Simulation summary

According to PBEsol, ScIn2LaO6 (P1, No. 1) has an energy of mixing from In3ScO6 and La3ScO6 in the R-3 structure of 39.44 meV/atom.